When aqueous [Hg(NH3)(H2O)5]²⁺ (distorted octahedral, singlet) is calculated with ωB97M-V/SMD//B3LYP-D4 with no outer waters, the Hg partial atomic charge (IAO) is 1.47 e, the intrinsic atomic orbital charge on the ammonia ligand is 0.24 e, the average intrinsic atomic orbital (IAO) charge per coordinated water molecule is 0.06 e and the intrinsic atomic orbital (IAO) charge of the most positive hydrogen is 0.440 e. When [Hg(OH)2(H2O)] in water (T-shaped, singlet) is calculated with ωB97M-V/SMD//B3LYP-D4 with no outer waters, the Hg partial atomic charge (IAO) is 1.32 e, the mean q_IAO per OH ligand is -0.66 e, the IAO fragment charge of coordinated H2O is 0.01 e and the intrinsic atomic orbital (IAO) charge of the most positive hydrogen is 0.418 e.